{"compound": "amorphous SiO2 with 4.1 OH per nm²", "system": "reaction O-[C2H6ClSi]* + MoCl5 → O-MoCl4* + [C2H6ClSi]Cl at a full inhibitor layer of dichlorodimethylsilane (bound by SiMe2Cl2 + H* → SiC2H6Cl* + HCl; 2.8 per nm²), less one molecule per cell,, 1.45 nm² cell, gas at 10 Pa", "method": "transition-state theory on HSE06-D3(BJ)//r2SCAN+rVV10", "remark": "not checked against measurements; from a constrained structure, not a true saddle; one patch of a glass that a learned potential made; the slab has a lower form; the true top may be higher; with estimated vibrations", "log10 of the first-order rate constant for reaction of the adsorbed species, in s⁻¹, at 400 °C": 2.3}
{"compound": "β-Si3N4(0001) with 6.0 OH and 6.0 NH per nm²", "system": "reaction Mo(MeCp)(CO)2(NO) → Mo(MeCp)(CO)(NO)* + CO (Mo(MeCp)(CO)2(NO) = dicarbonyl(methylcyclopentadienyl)(nitrosyl)molybdenum), 1.50 nm² cell, gas at 10 Pa", "method": "transition-state theory on rev-vdW-DF2//r2SCAN+rVV10", "remark": "this method missed its lab check on sticking probabilities; a lower path may exist; the slab has a lower form; with estimated vibrations", "log10 of the first-order rate constant for reaction of the adsorbed species, in s⁻¹, at 250 °C": -2.4}
{"compound": "bare Ru(0001) surface", "system": "reaction Hf(NMe2)4 → Hf(NMe2)3* + NMe2* (Hf(NMe2)4 = tetrakis(dimethylamido)hafnium) at a full inhibitor layer of C6H6 (bound by C6H6 → C6H6*; 2.5 per nm²), 10 Pa gas pressure, 1.57 nm² cell", "method": "transition-state theory on optB88-vdW//r2SCAN+rVV10", "remark": "not checked against measurements; from a constrained structure, not a true saddle; includes a rearrangement of the surface; the inhibitors move aside, over an unknown barrier; with estimated vibrations", "log10 of the first-order rate constant for reaction of the adsorbed species, in s⁻¹, at 250 °C": -4.7}